First-principles data

* tetragonal STO (I4/mcm), Al_{Ti} defect, total magnetic moment 1 μB for q = 0 and 0 μB for q = -1: HISS (remark: one charge is never the lowest (negative U); depends on the cell's size; may include a distortion of the host itself; such values missed their lab check) Eem^vert (e⁻ capture, initial q = 0) 1.90 eV, vertical photoionisation energy for hole release from charge state 0 2.16 eV
* β-gallium(III) oxide (C2/m), C_{O}-H_{i} complex, oxygen site having 3 gallium neighbours, mean distance 1.91 Å, excess of spin-up over spin-down worth 1 μB at charge +2 and 0 μB at charge +1, charge +1 relaxed to a metastable form: DD-r2SCAN (remark: it has rearranged away from the named sites; one charge is never the lowest (negative U); the host also self-traps holes; such values missed their lab check) vertical emission energy for recombination of a valence band hole with the defect in charge state +1 1.12 eV, vertical photoionisation energy for hole release from charge state +2 4.89 eV
* monoclinic hafnia, La_{Hf}-Cu_{i} complex, total magnetic moment 1 μB for q = +1 and 0 μB for q = 0: DD-r2SCAN (remark: such values missed their lab check) Eem^vert (e⁻ capture, initial q = +1) 1.85 eV, vertical electron photoionization energy of the defect in charge state 0 5.20 eV
* monoclinic zirconium dioxide, Sr_{Zr} defect, total magnetization (μB): 0 for q = 0, 1 for q = -1, metastable minimum for q = -1: DD-r2SCAN (remark: one charge is never the lowest (negative U); such values missed their lab check) Eem^vert (e⁻ capture, initial q = 0) 0.15 eV
* 4H-SiC (P63mc), P on C's site next to a vacancy of C, on the hexagonal site of C and the quasi-cubic site of C, net spin 0 μB at charge +1 and 1 μB at charge 0: HISS (remark: one charge is never the lowest (negative U); such values missed their lab check) Eem^vert (e⁻ capture, initial q = +1) 0.45 eV, vertical electron photoionization energy of the defect in charge state 0 1.73 eV, vertical emission energy for recombination of a valence band hole with the defect in charge state 0 1.95 eV, vertical photoionisation energy for hole release from charge state +1 3.23 eV
* zincblende gallium antimonide (F-43m), Cr_{Ga} defect, total magnetic moment 3 μB for q = 0 and 4 μB for q = -1: DD-r2SCAN (remark: may be a broken-symmetry spin state; such values missed their lab check) Eem^vert (e⁻ capture, initial q = 0) 0.30 eV, vertical electron photoionization energy of the defect in charge state -1 0.44 eV, vertical emission energy for recombination of a valence band hole with the defect in charge state -1 0.26 eV, vertical photoionisation energy for hole release from charge state 0 0.41 eV
* InGaZnO4 (P2/m), Mg on Zn's site next to Zn on Ga's site, with its cations ordered, net spin 1 μB at charge 0 and 0 μB at charge -1: DD-r2SCAN (remark: such values missed their lab check) Eem^vert (e⁻ capture, initial q = 0) 1.58 eV, vertical electron photoionization energy of the defect in charge state -1 3.73 eV, vertical emission energy for recombination of a valence band hole with the defect in charge state -1 0.35 eV, vertical photoionisation energy for hole release from charge state 0 2.50 eV
* rutile titania, Ru_{Ti} defect, total magnetic moment 2 μB for q = 0 and 1 μB for q = -1: DFT-r2SCAN (remark: depends on the cell's size; such energies were too low in their lab check) Eem^vert (e⁻ capture, initial q = 0) 0.11 eV, vertical electron photoionization energy of the defect in charge state -1 1.24 eV
* bixbyite In2O3 (Ia-3), Mg on In's site, on the In site with 6 O neighbours at a mean 2.19 Å, net spin 1 μB at charge 0 and 0 μB at charge -1, in a metastable form at charge -1: HISS (remark: the same atoms are lower as another defect; the host also self-traps holes; such values missed their lab check) vertical emission energy for recombination of a valence band hole with the defect in charge state -1 0.11 eV, vertical photoionisation energy for hole release from charge state 0 2.83 eV
* HfZrO4 (Pc), Si on Hf's site next to a vacancy of O, on the O site with 2 Hf + 1 Zr neighbours at a mean 2.11 Å, net spin 1 μB at charge +1 and 0 μB at charge 0, in a metastable form at charge +1: HISS (remark: it has rearranged away from the named sites; one charge is never the lowest (negative U); such values missed their lab check) Eem^vert (e⁻ capture, initial q = +1) 1.46 eV, vertical electron photoionization energy of the defect in charge state 0 4.63 eV
* diamond cubic silicon (Fd-3m), Te_{Si}-C_{i} complex, total magnetic moment 1 μB for q = +1 and 0 μB for q = 0: DD-r2SCAN (remark: such values missed their lab check) Eem^vert (e⁻ capture, initial q = +1) 0.46 eV, vertical electron photoionization energy of the defect in charge state 0 0.65 eV, vertical emission energy for recombination of a valence band hole with the defect in charge state 0 0.50 eV, vertical photoionisation energy for hole release from charge state +1 0.69 eV
* zinc-blende ZnSe (F-43m), Ti on Zn's site, net spin 0 μB at charge +2 and 1 μB at charge +1: DFT-HSE06 (remark: such energies were too low in their lab check) Eem^vert (e⁻ capture, initial q = +2) 1.72 eV, vertical photoionisation energy for hole release from charge state +2 0.70 eV